DFT results

Within N12, monoclinic TaNb<sub>2</sub>W<sub>8</sub> in C2/m is found to have a mean density of states in a window of roughly ±0.4 eV centred on E<sub>F</sub> of 0.440 states/eV per atom.
monoclinic Ta<sub>5</sub>W<sub>5</sub>Mo<sub>2</sub> in C2/m was studied in DFT-r2SCAN, where its mean density of states in a window of roughly ±0.4 eV centred on E<sub>F</sub> equals 0.566 states/eV per atom.